At the DFT (r2SCAN) level, a zirconium–nitrogen defect pair (Zr(Al)–Nᵢ) in AlN (charge state 0) shows a mean QTAIM charge q(N) of 2 atoms 3.8 Å from the centre of the defect of -2.38 e, a Bader partial charge q on one aluminum atom lying 3.8 Å from the defect center of 2.40 e, a Bader partial charge q on one nitrogen atom lying 3.9 Å from the defect center of -2.40 e and a Bader partial charge q on one aluminum atom lying 5.8 Å from the defect center of 2.39 e.
At the r2SCAN on r2SCAN+rVV10 geometries level, an N atom (in NH; bonded to H, and to C and Si of the surface; accepting an H bond from O, donating an H bond to O) of reacted NH (turned into CH4N (with CH3 from the slab, on Si)) on TMS-functionalized α-cristobalite SiO₂(101) with 2.4 O-TMS and 2.4 OH per nm² (surface concentration Γ = 0.61 nm⁻²) (remark: one of several forms of this termination; other products may be lower) shows a Q_Bader of N (ground state) of -1.56 e, a Bader charge on N in the core-hole state, including the charge of the hole of -1.34 e and an increase in the adsorbate's Bader electron population with the core hole (an overestimate of the charge transfer) of 0.55.